When Mg6TiO8 (Fm-3m) is calculated with r2SCAN, the V/N is 10.0 Å³/atom.
When SrCuZn (C2/m) is calculated with r2SCAN, the V/N is 22.6 Å³/atom.